DFT results

Q: What does RPBE + dilute-defect thermodynamics give for Al3Zr (space group I4/mmm) (0.2 at.% excess Al, D023 structure) (remark: the same calculation in r2SCAN missed its lab check on diffusion in compounds; may not be converged with the cell's size)?
A: The effective activation energy at 300 °C of diffusion by the Zr antisite-vacancy pair, formation plus migration (along c) is 7.17 eV.